With DFT-PBEsol, we obtain for chromium vanadium nitride (Cr$_4$VN$_3$) (P6$_3$/mmc) an average DOS within approximately ±0.4 eV of the Fermi level of 0.958 states/eV per atom, a spin polarization P close to the Fermi level of 24.38 % and a maximum spin magnetic moment on a single atom of 2.118 μ_B.